First-principles data

Crystal	Symmetry	Case	Functional	Remark	Result
NbB2	P6/mmm	Co on B's site	DFT-r2SCAN	-	partial charge on cobalt from Bader analysis -0.83 e; μ(Co) 0.0 μB; trace of the relaxation volume tensor 6.4 Å³; shortest cobalt-boron distance 1.89 Å
Co adatom on a free-standing 1T-SnS₂ monolayer containing a single top-layer S vacancy	-	where the adatom comes to rest after approaching the upper face	r2SCAN+rVV10	-	atoms-in-molecules (AIM) charge on Co 0.44 e; local magnetic moment on the Co atom from Hirshfeld partitioning 1.33 μB; total spin moment of the cell 1 μB; distance of closest approach between Co and S atoms 2.14 Å; distance of closest approach between Co and Sn atoms 2.40 Å
OH-terminated amorphous SiO₂ (4.1 OH nm⁻²)	-	Co atom (in a molecule with no bond to the surface; bonded to 5 C and Co; one of 2 alike) of intact adsorbed dicobalt hexacarbonyl tert-butylacetylene, surface coverage 0.69 nm⁻²	r2SCAN on r2SCAN+rVV10 geometries	one small patch, and a learned potential made the glass; the surface is metastable, as it has a lower form	net Bader charge of the cobalt atom in the ground state 0.57 e; Bader charge of Co with the core hole (hole charge included) 0.40 e; increase in the adsorbate's Bader electron population with the core hole (an overestimate of the charge transfer) 0.05; range of initial-state Co 2p3/2 core-level shifts among like atoms (max − min) 0.10 eV
Ti3SiC2	P63/mmc	Co migration by the interstitial mechanism	DFT-r2SCAN	-	net Bader charge of the Co atom in the transition state -1.04 e; μ(Co) at the transition state 0.0 μB; relaxation volume ΔV_rel at the transition state 8.7 Å³; shortest Co–Si separation in the transition-state geometry 2.15 Å; shortest Co–Ti separation in the transition-state geometry 2.35 Å
tungsten carbide	P6̄m2	Co diffusing by the vacancy mechanism, on the W sublattice, in a pair with one W vacancy	DFT-r2SCAN	-	net Bader charge of the Co atom in the transition state 0.61 e; μ(Co) at the transition state 1.10 μB; relaxation volume ΔV_rel at the transition state -2.7 Å³; shortest Co–C separation in the transition-state geometry 2.16 Å; shortest Co–W separation in the transition-state geometry 2.77 Å
clean Si-Co-Si trilayer-terminated CoSi₂(111)	-	surface Co atom (bonded to 7 Si, and to Si of the adsorbate; 0.4 Å below the adsorbate-free surface's top heavy atom) beside reacted SiF4 (split into F3Si (on Co) and F (on Si)), surface coverage 0.91 nm⁻²	r2SCAN on r2SCAN+rVV10 geometries	other products may be lower	net Bader charge of the cobalt atom in the ground state -1.12 e; Bader charge of Co with the core hole (hole charge included) -0.83 e
Nb4N3	I4/mmm	Co on Nb's site, the lowest of the inequivalent sites	DFT-r2SCAN	-	partial charge on cobalt from Bader analysis 0.54 e; μ(Co) 1.96 μB; trace of the relaxation volume tensor -2.5 Å³; shortest cobalt-nitrogen distance 2.21 Å; shortest cobalt-niobium distance 2.84 Å
TiC	Fm-3m	Co on C's site	DFT-r2SCAN	-	partial charge on cobalt from Bader analysis -0.58 e; μ(Co) 0.76 μB; trace of the relaxation volume tensor 9.9 Å³; shortest cobalt-titanium distance 2.11 Å; shortest cobalt-carbon distance 2.23 Å
vanadium nitride	P6̄m2	Co diffusing by the vacancy mechanism, on the N sublattice, in a pair with one N vacancy	DFT-r2SCAN	-	net Bader charge of the Co atom in the transition state -0.90 e; μ(Co) at the transition state 0.19 μB; relaxation volume ΔV_rel at the transition state 11.6 Å³; shortest Co–N separation in the transition-state geometry 1.98 Å; shortest Co–V separation in the transition-state geometry 2.09 Å
adsorbate-free Co(0001)	-	surface Co atom (bonded to 9 Co, and to Si of the adsorbate; 0.1 Å above the adsorbate-free surface's top heavy atom; one of 2 alike) beside reacted SiHMe3 (split into C3H9Si (on Co) and H (on Co)), surface coverage 1.19 nm⁻²	r2SCAN on r2SCAN+rVV10 geometries	other products may be lower	net Bader charge of the cobalt atom in the ground state 0.04 e; Bader charge of Co with the core hole (hole charge included) -0.07 e; Co atomic spin moment (ground state) 1.85 μB; spin moment on the cobalt atom in the core-hole final state 0.50 μB
Co atom inserted into amorphous Si₃N₄	-	charge state q = +1, arithmetic mean over cells	DFT-r2SCAN	a learned potential made the glass; the guest binds to a flaw of the glass in some cells	Bader charge of Co in the initial-state minimum before the hop 0.73 e; initial-state total magnetic moment for migration 2 μB; closest-atom distance from Co at the starting site for migration 1.96 Å; network deformation energy of the glass in the initial configuration of the diffusion hop 0.91 eV
(2×1)-reconstructed Si(100) surface with each dimer atom capped by one H	-	Co atom (in C3CoNO4; bonded to 3 C and N) of reacted Co(CO)3(NO) (inserted into a surface Si-Si bond), surface coverage 0.85 nm⁻²	r2SCAN on r2SCAN+rVV10 geometries	other products may be lower	net Bader charge of the cobalt atom in the ground state 0.68 e
ZrN	Fm-3m	Co migration by the vacancy mechanism, on N's site, paired with a vacancy of N	DFT-r2SCAN	-	net Bader charge of the Co atom in the transition state -1.46 e; μ(Co) at the transition state 0.0 μB; relaxation volume ΔV_rel at the transition state 15.8 Å³; shortest Co–N separation in the transition-state geometry 1.92 Å; shortest Co–Zr separation in the transition-state geometry 2.34 Å
interstitial Co in a-SiCN:H with 39 at.% H	-	charge state q = +1, arithmetic mean over cells	DFT-r2SCAN	the glass is a bond-switching model	Bader charge of Co at the transition state of migration 0.60 e; saddle-point net spin moment for migration 2 μB; nearest-neighbor distance of Co at the transition state of migration 1.90 Å; distortion energy of the amorphous matrix at the saddle point for migration 0.99 eV
AlCTi₂	P6₃/mmc	diffusion of interstitial Co	DFT-r2SCAN	-	QTAIM charge of Co in the ground-state configuration -2.72 e; Co magnetic moment in the lowest-energy configuration 1.24 μB; ΔV_rel (ground state) 7.5 Å³; shortest Co-Al distance in the lowest-energy state 2.24 Å; shortest Co-Ti distance in the lowest-energy state 2.60 Å
isolated Co atom on suspended defect-free graphene, strained 2% biaxially in tension	-	as adsorbed	r2SCAN+rVV10	-	atoms-in-molecules (AIM) charge on Co 0.35 e; distance of closest approach between Co and C atoms 2.24 Å
tantalum disilicide	P6₂22	Co diffusing by the vacancy mechanism, on the Ta sublattice, in a pair with one Ta vacancy	DFT-r2SCAN	-	net Bader charge of the Co atom in the transition state -0.20 e; μ(Co) at the transition state 0.0 μB; relaxation volume ΔV_rel at the transition state -2.5 Å³; shortest Co–Si separation in the transition-state geometry 2.42 Å; shortest Co–Ta separation in the transition-state geometry 2.95 Å
one Co atom on free-standing monolayer 1H-WSe2 with two Se vacancies, one in each face and as close as they can be	-	where it lands	r2SCAN+rVV10	-	atoms-in-molecules (AIM) charge on Co 0.12 e; local magnetic moment on the Co atom from Hirshfeld partitioning 1.57 μB; total spin moment of the cell 1 μB; distance of closest approach between Co and W atoms 2.45 Å
extra Co atom in OSG (SiCOH) with a methyl group on every Si	-	q = 0, ensemble mean over amorphous models, lowest-energy site in each	DFT-r2SCAN	the glass is a bond-switching model	atoms-in-molecules (AIM) charge on Co 0.84 e; total spin moment of the cell 2.3 μB
one Co atom on free-standing monolayer 1H-MoSe2 with O in place of one Se of the upper face	-	where it lands from below	r2SCAN+rVV10	-	atoms-in-molecules (AIM) charge on Co 0.40 e; local magnetic moment on the Co atom from Hirshfeld partitioning 1.30 μB; total spin moment of the cell 1 μB; distance of closest approach between Co and Se atoms 2.21 Å; distance of closest approach between Co and Mo atoms 2.58 Å
niobium carbide	Fm3̄m	Co in an interstitial position	DFT-r2SCAN	-	partial charge on cobalt from Bader analysis 0.13 e; μ(Co) 0.0 μB; trace of the relaxation volume tensor 14.2 Å³; shortest cobalt-carbon distance 1.93 Å; shortest cobalt-niobium distance 2.27 Å